CaPd3O6 (space group Cmmm) by HSE06 -> calculated bandgap energy 1.2 eV
Bi3O2(AsO4)2 (space group P-1) by r2SCAN -> average partial charge on bismuth by Bader partitioning 2.08 e, average partial charge on arsenic by Bader partitioning 2.82 e, average partial charge on oxygen by Bader partitioning -1.19 e
La3NiAl3Ge2 (space group P-62m) by r2SCAN -> magnitude of CQ(Ni) 10.3 MHz, maximum nickel nuclear quadrupole resonance (NQR) frequency 5.20 MHz, electric field gradient Vzz at Al -1.69 ×10²¹ V/m², asymmetry parameter of the electric field gradient at Al 0.51, magnitude of CQ(Al) 5.99 MHz, maximum aluminum nuclear quadrupole resonance (NQR) frequency 1.72 MHz
ZnIn2CrCl6 (space group Cm) by HSE06 -> calculated bandgap energy 3.3 eV
Mg2FeV3O11 (space group P-1) by r²SCAN+U -> ΔE_hull 4 meV atom⁻¹, volumetric mass density 3.49 g/cm^3
Bi3O4At (space group P4/mmm) by r2SCAN -> 6p orbital population per At atom (occupied states) 5.4, occupied At 6p band centre relative to the VBM -1.67 eV
MgVCu4Al2 (space group P4/mmm) by r2SCAN -> atomic volume 13 Å^3/atom
CaY2Cu (space group P4/mmm) by r2SCAN -> imaginary part of the dielectric constant due to interband transitions at 0.5 eV 86, imaginary part of the dielectric constant due to interband transitions at 0.75 eV 33, imaginary part of the dielectric constant due to interband transitions at 1 eV 26, imaginary part of the dielectric constant due to interband transitions at 1.25 eV 17, imaginary part of the dielectric constant due to interband transitions at 1.5 eV 16, imaginary part of the dielectric constant due to interband transitions at 2 eV 13
Dy2Cu(SO4)2(TeO3)2 (space group P-1) by r2SCAN -> me* (15° from a*) 39 mₑ
Y4Al4O11 (space group P1) by r2SCAN -> effective mass of electrons (36° from the normal to the a–c plane) 1.4 mₑ, me* (29° from a*) 2.5 mₑ, electron m* at 42° relative to the c axis 4.1 mₑ
Zr6Zn2In (space group Immm) by r2SCAN -> 4d orbital population per Zr atom (occupied states) 3.2, barycentre of the filled part of the Zr 4d band referenced to the Fermi energy -1.30 eV, 3d orbital population per Zn atom (occupied states) 9.9, barycentre of the filled part of the Zn 3d band referenced to the Fermi energy -7.14 eV, 5s orbital population per In atom (occupied states) 1.2, barycentre of the filled part of the In 5s band referenced to the Fermi energy -6.01 eV
Mn4AuS8 (space group F-43m) by r2SCAN -> average atomic basin volume of gold from Bader analysis 23.3 Å³, average atomic basin volume of manganese from Bader analysis 9.5 Å³, average atomic basin volume of sulfur from Bader analysis 23.1 Å³
Mn5Ru (space group Cmmm) by r2SCAN -> slope of ln(magnetic moment) vs. ln(volume) 0.68, bulk modulus (K) 105 GPa
CeCuSe2 (space group P21/c) by r2SCAN -> first-neighbor distance r(Cu–Se) 2.45 Å, first-neighbor distance r(Ce–Se) 2.95 Å
Sr2Rh5Ga4 (space group Fmmm) by r2SCAN -> electric field gradient Vzz at Sr -4.87 ×10²¹ V/m², asymmetry parameter of the electric field gradient at Sr 0.92, magnitude of CQ(Sr) 35.9 MHz, maximum strontium nuclear quadrupole resonance (NQR) frequency 5.55 MHz, electric field gradient Vzz at Ga -9.61 ×10²¹ V/m², asymmetry parameter of the electric field gradient at Ga 0.74
Y6BiSe5 (space group C2/m) by r²SCAN+rVV10 -> first-neighbor distance r(Y–Se) 2.80 Å, first-neighbor distance r(Y–Bi) 3.05 Å